{"compound": "AlN(0001), with three F for every four top Al atoms", "system": "surface F atom (bonded to Al; level with the adsorbate-free surface's top heavy atom; F-Al 1.65 Å; one of 2 alike) beside reacted SiMe3Cl (split into C3H9Si (on F) and Cl (on Al)), coverage 1.00 per nm²", "method": "HSE06 ΔSCF on r²SCAN+rVV10 geometries", "remark": "its lab check passed, but had no case like this; the slab has an unscreened polarization field; the slab's own field lowers the top's lines by roughly 0.55 eV against the substrate's; other products may be lower", "EB(F 1s) (adsorbate-free surface E_vac = 0, calibrated to one experimental line) [eV]": 689.98}
{"compound": "monoclinic HfO₂(001) hydroxylated to 7.6 bridged OH groups/nm²", "system": "F atom (bonded to Hf of the surface) of reacted ClF3 (split into ClF2 (on Hf and O) and F (on Hf)), adsorbate coverage of 0.95 per nm²", "method": "HSE06 ΔSCF on r²SCAN+rVV10 geometries", "remark": "its lab check passed, but had no case like this; other products may be lower", "EB(F 1s) (adsorbate-free surface E_vac = 0, calibrated to one experimental line) [eV]": 688.59}